DFT results

1. one He atom on free-standing monolayer 1H-MoS2 with a vacancy of one Mo and all its six S neighbours, in the van der Waals well: r²SCAN+rVV10 guest–midplane distance 3.45 Å, lateral offset from the center of the defect 0.06 Å, partial charge on He (Bader) -0.01 e, minimum interatomic distance d_min between guest helium and the sheet's sulfur 3.83 Å, minimum interatomic distance d_min between guest helium and the sheet's molybdenum 4.59 Å, maximal single-atom displacement in the host sheet 0.00 Å
2. single Sc atom on freestanding 1H-phase MoSe2 monolayer with both Se atoms removed from each of two neighbouring columns, relaxed adsorption geometry: r²SCAN+rVV10 (remark: this method missed its lab check) distance of the atom from the monolayer mid-plane 2.15 Å
3. one potassium atom on free-standing monolayer 1H-MoTe2 with one molybdenum vacancy, relaxed adsorption geometry: r²SCAN+rVV10 (remark: this method missed its lab check) distance of the atom from the monolayer mid-plane 4.40 Å
4. single H atom on free-standing graphene with a divacancy whose 4 edge carbons are substituted by N, at the landing position: r²SCAN+rVV10 guest–midplane distance 0.00 Å, partial charge on H (Bader) 0.59 e, atomic magnetic moment of H, integrated over the PAW sphere 0.00 μ_B, minimum interatomic distance d_min between guest hydrogen and the sheet's nitrogen 1.05 Å, maximal single-atom displacement in the host sheet 0.16 Å, total spin moment Ms 1 μ_B
5. one Sr atom on free-standing monolayer 1T-PtS2 with two S vacancies, one in each face and as close as they can be, at the transition state for passing through: r²SCAN+rVV10 distance of the atom from the monolayer mid-plane 1.24 Å, atoms-in-molecules (AIM) charge on Sr 1.53 e, Hirshfeld spin moment of Sr 0.00 μ_B, total magnetization 0.0 μ_B, shortest Sr–Pt distance d_min 2.90 Å, shortest Sr–S distance d_min 2.96 Å
6. single Ga atom on freestanding 1H-phase WSe2 monolayer with both Se atoms removed from each of two neighbouring columns, saddle-point geometry for through-sheet diffusion: r²SCAN+rVV10 distance of the atom from the monolayer mid-plane 0.00 Å, atoms-in-molecules (AIM) charge on Ga -0.14 e, Hirshfeld spin moment of Ga 0.02 μ_B, total magnetization 1 μ_B, shortest Ga–W distance d_min 2.34 Å, E_def of the sheet 2.75 eV
7. one N atom on free-standing monolayer h-BN with a four-atom hole (one N and its three neighbours), where it lands: r²SCAN+rVV10 (remark: bonds of the sheet break open) guest–midplane distance 0.00 Å, partial charge on N (Bader) 0.07 e, atomic magnetic moment of N, integrated over the PAW sphere 0.00 μ_B, shortest distance from the guest N to the sheet's N 1.31 Å, maximal single-atom displacement in the host sheet 0.37 Å, total spin moment Ms 1 μ_B
8. one Si atom on free-standing monolayer 1H-WSe2 with two Se vacancies, one in each face and as close as they can be, where it lands: r²SCAN+rVV10 (remark: bonds of the sheet break open) guest–midplane distance 1.23 Å, partial charge on Si (Bader) 0.32 e, atomic magnetic moment of Si, integrated over the PAW sphere 0.00 μ_B, minimum interatomic distance d_min between guest silicon and the sheet's tungsten 2.34 Å, maximal single-atom displacement in the host sheet 0.41 Å, total spin moment Ms 0.00 μ_B
9. one Ti atom on free-standing pristine monolayer 1H-WSe2, at 4% biaxial tension, at its deepest site: r²SCAN+rVV10 (remark: at its deepest site the atom has taken the place of one W, which it pushed off) distance of the atom from the monolayer mid-plane 0.00 Å, atoms-in-molecules (AIM) charge on Ti 1.43 e, Hirshfeld spin moment of Ti 0.00 μ_B, total magnetization 0.0 μ_B, shortest Ti–Se distance d_min 2.42 Å, shortest Ti–W distance d_min 2.47 Å
10. In adatom on freestanding 1H-MoS2 (monolayer, ε = 2% biaxial tension) with one S vacancy on each side, nearest to each other, relaxed adsorption geometry: r²SCAN+rVV10 (remark: this method missed its lab check) distance of the atom from the monolayer mid-plane 2.92 Å
11. single Sc atom on free-standing monolayer 1H-WS2 with a V_WS6 vacancy complex (one W and its six S neighbours missing), saddle-point geometry for through-sheet diffusion: r²SCAN+rVV10 distance of the atom from the monolayer mid-plane 0.00 Å, atoms-in-molecules (AIM) charge on Sc 1.58 e, Hirshfeld spin moment of Sc 0.38 μ_B, total magnetization 3 μ_B, shortest Sc–W distance d_min 3.05 Å, E_def of the sheet 0.53 eV
12. individual S atom on an unsupported graphene layer without defects, TS geometry for crossing the membrane: r²SCAN+rVV10 (remark: bonds of the sheet break open) guest–midplane distance 0.14 Å, partial charge on S (Bader) 0.70 e, atomic magnetic moment of S, integrated over the PAW sphere 0.00 μ_B, minimum interatomic distance d_min between guest sulfur and the sheet's carbon 1.73 Å, maximal single-atom displacement in the host sheet 1.70 Å, distortion energy of the sheet 13.69 eV
13. one Pb adatom on free-standing monolayer h-BN with a four-atom hole (one N and its three neighbours) whose 6 rim atoms each carry one H, relaxed adsorption geometry: r²SCAN+rVV10 (remark: this method missed its lab check) distance of the atom from the monolayer mid-plane 2.82 Å
14. one Na atom on free-standing pristine monolayer 1H-WSe2, at 4% biaxial tension, relaxed adsorption geometry: r²SCAN+rVV10 (remark: this method missed its lab check) distance of the atom from the monolayer mid-plane 3.65 Å